DFT results

Task: estimate the DFT (r2SCAN) result for TaPdPt2 (space group #59).
Answer: product of λ and the phonons' mean square energy 67 meV² and logarithmic mean energy of the phonons that couple in r2SCAN 14.0 meV